{"formula": "L12 Rh₃Sc (3 1 1)", "case": "4.7 Å thick layer", "xc": "r2SCAN+rVV10", "E_vac − EF [eV]": 4.55}
{"formula": "Ba₂Mg₄SbAsBi₂", "sg": "Cm", "xc": "PBEsol", "hole eff. mass (directional harmonic avg.) [m_0]": 0.176, "largest normal-mode wavenumber at the simulation cell's Brillouin-zone center [cm^-1]": 262.8, "ΔE_mix vs. P3m1 BaMg₂SbBi and P3m1 BaMg₂AsBi [meV atom⁻¹]": 3.077}
{"formula": "TiGeTe₄", "sg": "Cmc2₁", "case": "two-dimensional structure, layer count 2", "xc": "r2SCAN+D3(BJ)", "mean NN distance [Å]": 2.690, "separation of the outermost nuclei along the surface normal [Å]": 15.15, "mean interlayer d-spacing [Å]": 8.017}
{"formula": "In₄SnMnS₈", "sg": "R3m", "xc": "PBEsol+DMFT", "remark": "not the ground state", "largest paramagnetic-state d-shell local moment at long times [μB]": 1.903, "max. instantaneous d moment [μB]": 2.429}
{"formula": "Bi₂AuPtBa (1 0 0)", "sg": "P2₁/m", "case": "10.0 Å thick layer", "xc": "r2SCAN", "mean NN distance [Å]": 2.897, "geometric slab thickness excluding atomic radii [Å]": 8.235, "minimum interatomic distance [Å]": 2.699}
{"formula": "LaZn2As2", "case": "(10-11) film, about 10 Å thick (on the ordered crystal's own axes)", "xc": "HSE06", "computed energy band gap [eV]": 0.00}
{"formula": "Sc2Mn3Ge", "sg": "P63/mmc", "xc": "PBEsol", "cell volume per atom [Å³/atom]": 14.0}
{"formula": "In₂AuNi₂", "sg": "P3m1", "case": "Pd_Au (6-fold site), 1 in every 6 substituted", "xc": "HSE06", "electronic DOS in a window of about ±0.4 eV centered on the Fermi energy [states/eV per atom]": 0.402}
{"formula": "ScFeGe", "sg": "I4/mmm", "case": "(001) surface, 12.5 Å film", "xc": "r2SCAN", "computed energy band gap [eV]": 0.00}
{"formula": "PtPdRb₂O₄ (0 1 0)", "sg": "Amm2", "case": "12.1 Å thick layer", "xc": "v2-sregTM", "electronic DOS in a window of about ±0.2 eV centered on the Fermi energy [states/eV per atom]": 0.745}
{"formula": "ScSe₂", "sg": "P1̄", "case": "two-dimensional structure, layer count 3", "xc": "r2SCAN", "VBM depth below vacuum [eV]": 6.27}
{"formula": "Hf3Ta2NbC6", "sg": "P3m1", "case": "Sc substituting for Ta (site 1 of 2), 1 in 6", "xc": "PET-OMat-S (machine-learned potential)", "energy of substitution [eV]": -0.45}